DFT results

Q: What does r²SCAN+SOC give for tetragonal HfAlC₂ (hafnium aluminum carbide) (space group #123)?
A: The N(E) within ~0.2 eV of EF is 0.576 states/eV per atom and the mean carrier speed at the Fermi energy is 4.484 10⁵ m/s.

Q: What does MS-B86bl give for trigonal In₃PAs₂(101̄0) surface (space group #164) (slab thickness = 10.2 Å) (remark: doubtful)?
A: The N(E) within ~0.2 eV of EF is 0.489 states/eV per atom.

Q: What does r2SCAN meta-GGA give for tetragonal ScRhPtSn intermetallic (space group #119)?
A: The N(E) within ~0.2 eV of EF is 0.346 states/eV per atom and the mean carrier speed at the Fermi energy is 3.322 10⁵ m/s.

Task: estimate the GGA-PBEsol result for monoclinic Sc₃Te₂Se₂(110) surface (space group #12) (slab thickness = 7.4 Å).
Answer: N(E) within ~0.2 eV of EF 0.405 states/eV per atom

Task: estimate the r2SCAN meta-GGA result for orthorhombic Ga₂AlN₂As(100) surface (space group #44) (slab thickness = 5.1 Å).
Answer: N(E) within ~0.2 eV of EF 0.130 states/eV per atom

Task: estimate the HSE06 hybrid DFT result for a (100)-oriented surface of tetragonal SrMgZnGe₂ (strontium magnesium zinc germanide) (space group #119) (slab thickness = 4.4 Å).
Answer: N(E) within ~0.2 eV of EF 0.262 states/eV per atom

Q: What does GGA-PBEsol give for a (001)-oriented surface of cubic Co₄GaSe₈ (cobalt gallium selenide) (space group #216) (slab thickness = 10.0 Å)?
A: The N(E) within ~0.2 eV of EF is 0.475 states/eV per atom.

Q: What does r2SCAN meta-GGA give for the (100) surface of BaIrNiSi2 (space group I-4m2) (8.0 Å film)?
A: The N(E) within ~0.2 eV of EF is 0.495 states/eV per atom.

Task: estimate the r2SCAN meta-GGA result for a (100)-oriented surface of tetragonal HfNi₂Si₂ (hafnium nickel silicide) (space group #139) (slab thickness = 5.6 Å).
Answer: N(E) within ~0.2 eV of EF 0.693 states/eV per atom

Task: estimate the HSE06 hybrid DFT result for CaLaS2 (space group P4/mmm).
Answer: N(E) within ~0.2 eV of EF 0.256 states/eV per atom and mean carrier speed at the Fermi energy 8.998 10⁵ m/s

Q: What does OFR2 give for a (110)-oriented surface of cubic IrRhZnAl intermetallic (space group #216) (slab thickness = 6.3 Å) (remark: doubtful)?
A: The N(E) within ~0.2 eV of EF is 0.568 states/eV per atom.

Q: What does r2SCAN meta-GGA give for cubic Zr₂C(001) surface (slab thickness = 7.0 Å)?
A: The N(E) within ~0.2 eV of EF is 0.661 states/eV per atom.

Task: estimate the GGA-PBEsol result for a (112̄0)-oriented surface of hexagonal ThCd₂ intermetallic (space group #191) (slab thickness = 10.0 Å) (remark: doubtful).
Answer: N(E) within ~0.2 eV of EF 0.834 states/eV per atom

Task: estimate the OFR2 result for SrMgTiPt2 (space group I-4m2).
Answer: N(E) within ~0.2 eV of EF 0.845 states/eV per atom

Q: What does r²SCAN+SOC give for monoclinic Sc₅AsTe₅(100) surface (space group #12) (slab thickness = 6.0 Å)?
A: The N(E) within ~0.2 eV of EF is 0.599 states/eV per atom.

Q: What does r2SCAN meta-GGA give for a (110)-oriented surface of tetragonal Pd₄NiAl₅ intermetallic (space group #123) (slab thickness = 4.2 Å)?
A: The N(E) within ~0.2 eV of EF is 0.507 states/eV per atom.

Task: estimate the r2SCAN meta-GGA result for a (001) surface slab of Pt₄NiCu₄ intermetallic (thickness ≈ 7 Å, indices referred to the ordered cell, Li substituted for the outermost Cu).
Answer: N(E) within ~0.2 eV of EF 0.824 states/eV per atom

Q: What does DFT-LDA give for monoclinic Y₅SiSe₅(010) surface (space group #12) (slab thickness = 8.5 Å)?
A: The N(E) within ~0.2 eV of EF is 0.336 states/eV per atom.

Q: What does optPBE-vdW give for the (001) surface of BaNiGe (space group Cmce) (11.6 Å film)?
A: The N(E) within ~0.2 eV of EF is 0.960 states/eV per atom.

Q: What does r²SCAN+SOC give for a (101̄0)-oriented surface of hexagonal ZrIrP (zirconium iridium phosphide) (space group #189) (slab thickness = 16.6 Å)?
A: The N(E) within ~0.2 eV of EF is 0.440 states/eV per atom.

Task: estimate the vdW-DF2 result for a (100)-oriented surface of tetragonal Sr₂MgIn₂ intermetallic (space group #127) (slab thickness = 15.8 Å).
Answer: N(E) within ~0.2 eV of EF 0.917 states/eV per atom

Task: estimate the r2SCAN meta-GGA result for monoclinic HfTiN (hafnium titanium nitride) (space group #12).
Answer: N(E) within ~0.2 eV of EF 0.704 states/eV per atom

Q: What does TASK give for tetragonal SrMg₂Y intermetallic (space group #123)?
A: The N(E) within ~0.2 eV of EF is 0.779 states/eV per atom and the mean carrier speed at the Fermi energy is 4.005 10⁵ m/s.

Task: estimate the HISS result for monoclinic ordered Hf₀.₄Zr₀.₆C(100) surface (space group #12) (slab thickness = 9.5 Å).
Answer: N(E) within ~0.2 eV of EF 0.284 states/eV per atom